DFT results

MACE-MPA-0 (machine-learned potential) predicts that BeZnSTe (Cm) (+0.8% isotropic strain within the (001) plane) has a volume of 21 Å³ per atom.
r2SCAN meta-GGA predicts that Pd2MnO4 (I4_1/amd) has a net magnetic moment of 0.4 μB per atom.